First-principles data

| formula | symmetry | system | functional | remark | result | expt. |
|---|---|---|---|---|---|---|
| CoPt3 | Pm-3m | - | DFT (PBEsol) | - | unit-cell parameter a 3.828 angstrom | a = 3.83 Å (cP4) |
| YSc<sub>2</sub>Hf<sub>3</sub>N<sub>6</sub> | No. 12 | Hf<sub>Sc</sub><sup>0</sup> center, 36-atom cell | DFT (PBEsol) | doubtful | density of electronic states g(E) within roughly 0.4 eV on either side of the Fermi level 0.211 states/eV per atom | - |
| L21 TiMn<sub>2</sub>Al | - | In<sub>Al</sub> center, 1 in 8 | PBEsol+DMFT | - | long-time d-shell moment in the paramagnet (maximum over sites) 1.521 μ_B; maximum instantaneous local moment of a d shell 2.409 μ_B | - |
| SrAl<sub>2</sub>H<sub>2</sub> | No. 164 | (11-20) facet, 11.3 Å film | r2SCAN meta-GGA | doubtful: it includes the strain energy of another functional's geometry | surface energy σ 1.2 J/m^2 | - |
| Hf<sub>3</sub>ZrO<sub>8</sub> | No. 6 | Vac<sub>Zr</sub><sup>0</sup> center, 48-atom cell, from the pure elements | DFT (PBEsol) | - | energy of formation 15.1 eV | - |
| TiRuPtAl | No. 99 | (110) facet, 8.9 Å film | r2SCAN meta-GGA | - | density of electronic states g(E) within roughly 0.2 eV on either side of the Fermi level 0.302 states/eV per atom | - |
| Mo<sub>4</sub>GaGeC<sub>2</sub> | No. 187 | (11-20) facet, 7.7 Å film | DFT (PBEsol) | - | theoretical bandgap 0.0 eV | - |
| NbV2Ga2 | P4/mbm | neutral Nb-on-V antisite, 30-atom cell, from the pure elements | DFT (PBEsol) | - | energy of formation -0.3 eV | - |
| HfTiAuCu | No. 99 | (110) facet, 6.9 Å film | r²SCAN+SOC | - | work function Φ 4.4 eV | - |
| HfZr<sub>5</sub>N<sub>6</sub> | No. 187 | Sc<sub>Zr</sub> center (site 1 of 3), 1 in 20 | r2SCAN meta-GGA | doubtful | ΔE<sub>sub</sub> -0.2 eV | - |
| Pt<sub>3</sub>In | No. 12 | Vac<sub>Pt</sub><sup>0</sup> center (site 1 of 3), 32-atom cell, In-rich | HSE06 hybrid DFT | doubtful: it includes the strain energy of another functional's geometry | energy of formation 0.4 eV | - |
| InGa<sub>4</sub>AlP<sub>6</sub> | No. 25 | Vac<sub>P</sub><sup>0</sup> center (site 1 of 6), 24-atom cell, from the pure elements | r²SCAN+rVV10 | - | energy of formation 3.5 eV | - |
| Cd<sub>8</sub>P<sub>15</sub>Te | No. 1 | - | HSE06 hybrid DFT | - | theoretical largest energy gap near the Fermi level 1.405 eV; theoretical occupied-unoccupied gap 0.000 eV | - |
| In2Sn5 | Immm | (010) surface, 11.2 Å film | HSE12 | doubtful: it includes the strain energy of another functional's geometry | surface energy σ 0.3 J/m^2 | - |
| Pd2CuSn | P4/mmm | As substituting for Sn, 1 in 8 | SOGGA | doubtful: it includes the strain energy of another functional's geometry | ΔE<sub>sub</sub> 1.1 eV | - |
| Li<sub>2</sub>CaZrAs<sub>4</sub> | No. 99 | As<sub>Li</sub><sup>0</sup> center, 32-atom cell | r2SCAN meta-GGA | - | average outward breathing displacement of the defect's nearest neighbours 0.051 angstrom; maximum host-atom displacement Δr<sub>max</sub> 0.148 angstrom | - |